Computed values

(01-12) surface of α-AlF3 at its pentacoordinate site, ligand transfer F* + Al(C2H5)3 → C2H5* + AlF(C2H5)2, which hands C2H5 to a top Al atom (originally bonded to 5 F), cell area 1.92 nm² by ωB97M-V//r2SCAN+rVV10 (remark: not checked against measurements) → relative energy of the most stable bound configuration found, referenced to the separated reactants -2.46 eV
gas-phase dissociation LaCp2Br → LaCp2 + Br by B2GP-PLYP-D3(BJ)//ωB97X-D3(BJ) (remark: not checked against measurements) → D_0 4.87 eV
bixbyite Y2O3, complex of a F-on-O substitution and a N-on-O substitution, charge 0, atom: F with 4 Y at 2.31 to 2.52 Å, 4 O at 2.88 to 2.99 Å and 1 N at 2.99 Å, part of the defect by HSE06 ΔSCF on r2SCAN geometries (remark: such values missed their lab check, which had only other elements) → F 1s binding energy minus that of fluorine substituting for oxygen in charge state +1 -0.47 eV
a-In-Ga-O (cation ratio In:Ga = 3:1), O atom (bonded to 4 In; 3.37 Å from the defect) at interstitial H (charge -1; as a hydroxyl; nearest metals Ga at 2.4 Å, In at 2.6 Å, In at 2.7 Å, In at 2.8 Å and In at 2.9 Å) by HSE06 on r2SCAN geometries (remark: such values missed their lab check; a learned potential made the glass; metals trap two of the electrons, and in HSE06 such forms are almost never as stable as charge +1; includes a lasting rearrangement of the glass) → nuclear quadrupole coupling constant C_Q of ¹⁷O -2.39 MHz
Mo [Im-3m], Cu_Mo-B_i pair, supercell size: 108 sites by r2SCAN (remark: not checked against measurements; the interaction reaches far, so further shells and periodic images may matter; only an order of magnitude, with no vibrational entropy) → log10 of the equilibrium association constant K = [XY]/([X][Y]) in dilute solution at 100 °C (pair and free-solute concentrations per host atom) 14.5, log10 of the equilibrium association constant K = [XY]/([X][Y]) in dilute solution at 400 °C (pair and free-solute concentrations per host atom) 8.2
a-Ga-Zn-O (cation ratio Ga:Zn = 1:1), Zn atom (bonded to 4 O at 1.92 to 2.09 Å), defect-free, melt-quenched sample 6 by HSE06 on r2SCAN geometries (remark: such values missed their lab check; a learned potential made the glass) → ⁶⁷Zn NQCC (C_Q) 21.6 MHz
gas-phase ion-pair formation e⁻ + Mo(NtBu)(NH2) → Mo(NtBu)⁺ + NH2⁻ + e⁻ by CCSD(T)//ωB97X-D3(BJ) (remark: not checked against measurements) → thermochemical threshold at 0 K 9.25 eV
gaseous PCl2(NiPr2), name: dichloro(diisopropylamino)phosphine by binary-encounter-Bethe (BEB) theory on G0W0 levels//ωB97X-D3(BJ) (remark: not checked against measurements) → electron-impact TICS at 70 eV 30.0 Å², electron-impact TICS at 100 eV 28.9 Å², electron-impact TICS at 200 eV 22.5 Å², electron-impact TICS at 500 eV 13.0 Å², electron-impact TICS at 1000 eV 7.81 Å²
monoclinic ZrO2 [P21/c], C-on-O substitution, O site in a shell of 3 Zr, mean radius 2.09 Å, charge states +1 and 0 with net moments of 1 μB and 0 μB respectively, the 0 state being metastable by DD-r2SCAN (remark: one charge is never the lowest (negative U); the host also self-traps holes; such barriers missed their lab check, and real ones can be far lower) → height of the crossing point above the initial-state minimum in the configuration coordinate diagram, hole capture at q = 0 1.95 eV, hole capture barrier from Marcus theory (initial charge state 0) 1.91 eV
amorphous indium gallium zinc oxide with an atomic ratio of In:Ga:Zn = 1:3:2, Ga atom (neighbours O at 1.82, 1.85 and 1.86 Å; nearest metal Ga at 3.04 Å; 1.83 Å from the defect) with the most spin in its sphere at an O vacancy with one H 3.6 Å away (charge 0; as H on metal; the missing O was bonded to 1 Ga and 3 Zn; the metals nearest to the vacant site are Zn at 1.4 Å, Ga at 1.8 Å, Ga at 3.2 Å, Zn at 3.4 Å and Ga at 3.6 Å) by HSE06 on r2SCAN geometries (remark: a learned potential made the glass; this form is never the stable one in HSE06) → s contribution to the local spin moment in the PAW sphere 0.085 electrons, p-orbital spin population in the atom's PAW sphere 0.106 electrons, local d spin magnetization in the PAW sphere 0.010 electrons
CdS [F-43m], under (111)[1-10] shear, all other stress components relaxed by r2SCAN → elastic strain energy per atom at a shear strain of 38.5% 100.1 meV/atom
amorphous indium gallium zinc oxide with an atomic ratio of In:Ga:Zn = 1:1:2, O atom (bonded to 1 In, 1 Ga and 1 Zn; 3.04 Å from the defect) at interstitial H (charge -1; as a hydroxyl; nearest metals Ga at 2.3 Å, Ga at 2.4 Å, In at 2.8 Å, In at 2.8 Å and Zn at 2.9 Å) by r2SCAN (remark: such values missed their lab check; a learned potential made the glass; it may ionize in a larger cell; metals trap two of the electrons, and in HSE06 such forms are almost never as stable as charge +1; includes a lasting rearrangement of the glass) → nuclear quadrupole coupling constant C_Q of ¹⁷O 5.70 MHz, quadrupole asymmetry parameter η 0.25
InN, As-on-N substitution, neutral defects, 1 × 10²⁰ cm⁻³, 300 K, RTA by HSE06 (partly with r2SCAN force constants) + T-matrix and Boltzmann transport (remark: the same calculation in r2SCAN missed its lab check) → frequency up to which the spectral thermal conductivity integrates to 50% of κ_lat 2.3 THz, phonon MFP Λ at κ_cum/κL = 50% 200 nm
monoclinic HfO2 [P21/c], complex of a Si-on-Hf substitution and a Si-on-Hf substitution, +1 charge state, S = 1/2, symmetry close to C1 by PBEsol on HSE06 geometries → spin population summed over all Hf atoms -0.01 electrons, spin population summed over all O atoms 1.01 electrons, spin population summed over all Si atoms 0.00 electrons
ScAl [Pm-3m], free-standing 3.02 nm thick (111) film, 31 atomic layers, both faces Al-terminated, 300 K, current along [1-21] by r2SCAN (remark: not checked against measurements) → ballistic conductance normalised to width 9.30 G₀/nm, conductance per unit cross-section in the ballistic limit 0.239 ×10¹⁵ S/m², specific ballistic conductance (G/A) divided by its bulk value 0.624, CRTA conductivity divided by the bulk value at identical τ 0.430
a-In-Ga-O (cation ratio In:Ga = 2:1), O atom (bonded to 3 In and 1 Ga; 3.63 Å from the defect) at an O vacancy with one H 2.8 Å away (charge -1; as H on metal; the missing O was bonded to 2 In and 2 Ga; the metals nearest to the vacant site are In at 1.8 Å, Ga at 1.9 Å, In at 2.2 Å, Ga at 2.5 Å and Ga at 3.6 Å) by HSE06 on r2SCAN geometries (remark: such values missed their lab check; a learned potential made the glass; metals trap two of the electrons, and in HSE06 such forms are almost never as stable as charge +1; includes a lasting rearrangement of the glass; the sign means little, as η is near 1) → nuclear quadrupole coupling constant C_Q of ¹⁷O -3.79 MHz
monoclinic (P21/c) Hf0.25Zr0.75O2 with Mg on 6.25% of the cation sites and compensating vacancies on 3.12% of the O sites, stress-free, one quasi-random Zr23Hf7Mg2O62 cell by r2SCAN → ⟨ε^S⟩, static relative permittivity 18.6, lowest eigenvalue of the clamped static dielectric tensor 16.2, intermediate principal low-frequency dielectric constant at constant strain, ionic plus electronic 19.4, highest principal static k value at fixed strain 20.3
AlAs, complex of an As-site vacancy and H in an interstitial position, charge +2, C3v symmetry, local vibrational mode: the 2nd highest of 3, a bend or wag of H across its bond to Al, 2-fold degenerate by r2SCAN → fraction of the mode's kinetic energy localized on the defect's H atom 0.88, squared amplitude of the normalised mass-weighted eigenvector on one Al atom at a distance of 1.66 Å from the defect H 0.07
amorphous In-Ga oxide (In:Ga = 1:2), O atom (bonded to 2 In and 1 Ga at 1.84 to 2.29 Å), defect-free, quenched sample 8 by r2SCAN (remark: such values missed their lab check; a learned potential made the glass) → nuclear quadrupole coupling constant C_Q of ¹⁷O 5.37 MHz, quadrupole asymmetry parameter η 0.55
rutile SnO2, complex of a Zn-on-Sn substitution and H in an interstitial position, charge -1, C1 symmetry, local vibrational mode: the 2nd highest of 2, a bend or wag of H across its bond to O by r2SCAN → deuterium isotopic shift Δν in the harmonic approximation (D substituted for the defect H) -285.8 1/cm, ratio of harmonic wavenumbers before and after replacing the H atom in the defect with deuterium 1.344, ¹⁶O → ¹⁸O isotope shift of the harmonic frequency for an O atom 0.98 Å from the defect H atom -3.7 1/cm
NbAl3 [I4/mmm], Ti dissolved, rich limits from the elemental reference phases or the onset of spontaneous vacancy formation, neglecting secondary compound phases by RPBE on r2SCAN geometries (remark: the same calculation in r2SCAN missed its lab check; this route is in doubt) → equilibrium activation energy for diffusion by the Al vacancy mechanism, relative to its most stable site (Nb-rich limit) 2.54 eV, equilibrium activation energy Q for diffusion via Al vacancies in the Al-rich limit, measured from its lowest-energy site 5.09 eV
GeS2 (amorphous), reaction Ge-S + H2S → Ge-SH + H-S of one molecule with one Ge-S bond, local geometry of one site selected for a low transition state: Ge–S 2.15 Å, Ge–S–Ge 105°, 3 S nearest neighbours at the attacked Ge, 2 Ge at the leaving S by transition-state theory on r2SCAN+rVV10 (remark: not checked against measurements; a learned potential made the glass; may be several orders of magnitude too high; the attacked bond doesn't fully break; no tunnelling or back reaction) → intrinsic rate constant at 25 °C with the molecule in place at the bond (log10 of the value in s⁻¹) 0.3, log10 per-bond rate (s⁻¹, equilibrated with 1 bar of gas, 25 °C) 0.3
C [Fd-3m], substitutional Ir impurity, charge 0, spin 1/2, about C3v symmetry, nucleus: C with 4 C at 1.50 to 1.56 Å and 1 Ir at 2.50 Å, 2.5 Å from the atom with the most spin, mean of 3 alike by DD-PBE0 on HSE06 geometries → ¹³C isotropic hyperfine parameter a_iso -14.1 MHz, ¹³C anisotropic hyperfine parameter b (A∥ = a + 2b) 0.68 MHz, ∫(ρ↑ − ρ↓) dV over the atom's Voronoi cell 0.004 electrons
gaseous CI2, name: diiodomethylene by binary-encounter-Bethe (BEB) theory on G0W0 levels//ωB97X-D3(BJ) (remark: not checked against measurements) → electron-impact TICS at 10 eV 0.279 Å², electron-impact TICS at 12 eV 1.50 Å², electron-impact TICS at 15 eV 3.98 Å², electron-impact TICS at 20 eV 7.23 Å², electron-impact TICS at 30 eV 11.0 Å², electron-impact TICS at 50 eV 13.0 Å²